DFT results

crystal & space group & case & method & computed energy band gap [eV] \\
\hline
Lu$_2$O$_7$Pb$_2$ & Fd$\bar{3}$m, #227 & - & HSE06 & 2.22 \\
AgI$_6$LiPb$_2$ & R3, #146 & external pressure of 8 GPa & LDA & 1.89 \\
In$_2$MgS$_3$Se & P1, #1 & +1.2% uniaxial deformation along [100] & HSE06 & 2.75 \\
As$_3$GaIn$_3$Sb & Pmm2, #25 & - & optB88-vdW & 0.00 \\